Calculated properties

| Compound | Symmetry | System | Method | Remark | Result |
|---|---|---|---|---|---|
| tetragonal Hf₂Pt₉Sb | #123 | neutral Pt vacancy (VPt) (site 2 of 4), simulation box of 24 atoms | HSE03 | - | density of states within about 0.4 eV of the Fermi energy 0.310 states/eV per atom |
| orthorhombic RuNi₄ | #71 | (0 1 0) slab, slab thickness = 5.3 Å | PBEsol+DMFT | - | largest persistent d-electron local moment in the paramagnet 0.424 Bohr magnetons; largest instantaneous d-shell moment m_inst 1.643 Bohr magnetons; m*/m_band 2.261 |
| orthorhombic Sc₄As₃S | #65 | - | OFR2 | - | density of states within about 0.4 eV of the Fermi energy 0.264 states/eV per atom |
| monoclinic W₅Si₃ | #15 | Ag substituting for W (AgW) (15-fold site), substituted fraction x = 1/20 | AM05 | - | density of states within about 0.4 eV of the Fermi energy 0.559 states/eV per atom |
| trigonal W₃VS₄Se₄ | #156 | neutral S vacancy (Vac_S) (site 1 of 4), supercell size: 36 atoms, reference: pure elements | rVV10 | - | E_form 3.4 eV |
| 2H-BaNiO₃ | - | Be substituting for O (BeO), substituted fraction x = 1/18 | MS-PBEl | - | total spin magnetic moment of the cell 2 Bohr magnetons; maximum local spin moment 0.483 Bohr magnetons |
| rhombohedral Rh₃Sn₄ | #166 | (10-11) slab, slab thickness = 10.5 Å | SOGGA | - | density of states within about 0.2 eV of the Fermi energy 0.567 states/eV per atom |
| Ta5TiWCo5 | Cm | - | DFT (PBEsol) | not the ground state | formation energy from the elements -0.1 eV per atom |